Simulation summary

At the r2SCAN+rVV10 level, RbK6O2 (No. 2) shows a NN K–O separation of 2.55 Å and a NN Rb–K separation of 4.76 Å.

At the DFT (r2SCAN) level, the 193Ir Mössbauer spectrum of La2Ni3IrSb4 (P-4m2) shows a QS(Ir) of -1.89 mm/s, an Ir-site V_zz of -12.2 ×10²¹ V/m² and an asymmetry parameter η of the Ir EFG tensor of 0.00.